DFT results

| compound | space group | method | magnitude of the RPA total-energy difference relative to the rocksalt (B1) phase [meV/atom] |
|---|---|---|---|
| AcN | P63mc | derived from the RPA on a second structure type (on r2SCAN's orbitals) | 25 |